Computed values

- hexagonal Ir7Pd3 (#187), nonmagnetic calculation: r²SCAN density ρ 19.21 g/cm3, atomization energy per atom 6.19 eV per atom, total DOS at the Fermi energy 1.14 per eV per atom